Computed values

## Fe at the Σ11 (113)[1-10] symmetric tilt grain boundary in fcc Cu, one solute atom per 0.85 nm²
RPBE results
remark: the same calculation in r2SCAN missed its lab check
E_seg,min (from a bulk Cu substitutional site, negative if bound): 0.02 eV